First-principles data

| crystal | system | functional | remark | result |
|---|---|---|---|---|
| m-phase Hf₀.₅Zr₀.₅O₂ (P21/c) containing scandium at 6.25% and tungsten at 3.12% of all cations | stress-free, one quasi-random Zr15Hf14Sc2WO64 cell | DFT (r2SCAN) | not checked against measurements | mean optical permittivity 4.77 |
| gaseous TiBr4 | name: titanium tetrabromide | binary-encounter-Bethe (BEB) theory on Hartree-Fock orbitals with an ωB97M-V threshold | not checked against measurements; Hartree-Fock's electronic state may differ from DFT's | total electron-impact ionization cross section at 100 eV 17.0 Å²; total electron-impact ionization cross section at 200 eV 13.0 Å²; total electron-impact ionization cross section at 500 eV 7.36 Å²; total electron-impact ionization cross section at 1000 eV 4.41 Å² |
| amorphous SiO₂ with 4.1 OH/nm² | reaction C6H12BO3* + H* → C6H13BO3 at a full inhibitor layer of pinacolborane (bound by HBpin + H* → BC6H12O2* + H2; 2.8 per nm²), 1.45 nm² cell | r2SCAN+rVV10 | one patch of a glass that a learned potential made; the reference surface relaxed to a lower form; the slab has a lower form | length of the new O-Si bond in the product 1.66 Å |
| polar orthorhombic Hf₀.₅Zr₀.₅O₂ (space group 29) with cation-site Sr at 6.25% and compensating O vacancies on 3.12% of the O sublattice | (111) film at +2% biaxial strain, one quasi-random Hf15Zr15Sr2O62 cell, single domain, axis 1 the long one and 3 along the polarization as counted from fluorite | r2SCAN+rVV10 | not checked against measurements | elastic constant C44 75 GPa; elastic constant C55 55 GPa; elastic constant C66 69 GPa |